DFT results

bare rutile-phase GeO2(110) slab, reaction Ge* + 4 HCOOH(g) → Ge vacancy holding 4 H + Ge(HCOO)4(g) at a top Ge atom (originally bonded to 5 O), simulation cell with a 1.43 nm² cross-section parallel to the surface | HSE06-D3(BJ)//r²SCAN+rVV10 (remark: r2SCAN+rVV10 missed its lab check on which materials etch; sensitive to the slab's thickness) | overall reaction energy per atom removed: -0.99 eV
amorphous In-Ga oxide (In:Ga = 2:1), In atom (bonded to 6 O at 2.09 to 2.58 Å), defect-free, quenched sample 6 | HSE06 on r²SCAN geometries (remark: such values missed their lab check, which had only other elements; a learned potential made the glass) | quadrupole coupling C_Q of ¹¹⁵In: 260 MHz